{"formula": "ordered Hf0.5Zr0.5O2", "sg": "Pc, monoclinic", "case": "vacancy-strontium pair (V(O)–Sr(Hf)), polar orthorhombic phase, Hf and Zr in alternate (001) planes, charge -1, spin 1/2, on the O site with 2 Hf and 1 Zr at a mean 2.11 Å, about C1 symmetry, nucleus: Zr with 7 O at 2.04 to 2.27 Å, 3.53 Å from the atom with the most spin", "xc": "PBEsol on HSE06 geometries", "quadrupole coupling eQVzz/h of ⁹¹Zr [MHz]": 21.6, "net spin on the atom (in its Voronoi cell) [electrons]": 0.011}
{"formula": "monoclinic zirconia", "case": "fluorine-niobium pair (F(i)–Nb(Zr)), charge +1, spin 1/2, about C1 symmetry, nucleus: Zr with 7 O at 2.05 to 2.28 Å, 4.27 Å from the atom with the most spin", "xc": "r²SCAN on HSE06 geometries", "remark": "a lower, rearranged state exists", "quadrupole coupling eQVzz/h of ⁹¹Zr [MHz]": -27.2, "net spin on the atom (in its Voronoi cell) [electrons]": 0.005}